Simulation summary

compound  space group  system  method  remark  result
monoclinic HfO₂  -  substitutional As impurity at the Hf site, total spin moment of 1 μB in the -2 charge state and 0 μB in the -3 charge state  DD-r2SCAN  one charge is never the lowest (negative U); the same atoms are lower as another defect; the host also self-traps holes; such values missed their lab check  FWHM at 0 K of the luminescence from hole capture by a centre of charge -3 0.50 eV
beta-N₄Si₃  -  substitutional Mg impurity at the Si site, total spin moment of 1 μB in the -1 charge state and 0 μB in the -2 charge state  DD-r2SCAN  such values missed their lab check  emission FWHM at 0 K for electron capture in charge state -1 0.70 eV; FWHM at 0 K of the luminescence from hole capture by a centre of charge -2 0.61 eV
hexagonal GaN  -  Rh interstitial, total spin moment of 1 μB in the +2 charge state and 2 μB in the +1 charge state  r2SCAN  such values missed their lab check  emission FWHM at 0 K for electron capture in charge state +2 0.40 eV
4H-CSi  -  pair made of a H interstitial and a N interstitial, total spin moment of 1 μB in the +1 charge state and 0 μB in the 0 charge state  HISS  such values missed their lab check  emission FWHM at 0 K for electron capture in charge state +1 0.54 eV
diamond cubic Si  -  Ca interstitial, total spin moment of 1 μB in the +1 charge state and 2 μB in the 0 charge state  HSE06  the spin is unsure; depends on the cell's size; such values missed their lab check  FWHM at 0 K of the luminescence from hole capture by a centre of charge 0 0.05 eV
α-quartz SiO2  P3221  C on O's site next to interstitial H, net spin 0 μB at charge +1 and 1 μB at charge 0  DD-r2SCAN  such values missed their lab check  emission FWHM at 0 K for electron capture in charge state +1 0.68 eV; FWHM at 0 K of the luminescence from hole capture by a centre of charge 0 0.67 eV
corundum (Al₂O₃)  -  substitutional Os impurity at the Al site, spin-polarized, total moment 1 μB at charge state -4 and 2 μB at charge state -5, not the lowest-energy structure but a metastable one at charge state -4  HISS  one charge is never the lowest (negative U); the same atoms are lower as another defect; an unsure charge correction; such values missed their lab check  FWHM at 0 K of the luminescence from hole capture by a centre of charge -5 0.62 eV